{"compound": "sphalerite (zinc sulfide)", "system": "sulfur on the zinc site, Cs-symmetric defect, net charge +2", "method": "HSE06 at r²SCAN's lattice", "remark": "the structure may be metastable in r2SCAN; the ground state's spin is unsure; the defect has a further local mode, which wasn't calculated", "shortest S–S bond length at the defect (64-site supercell, single k-point) [Å]": 1.987}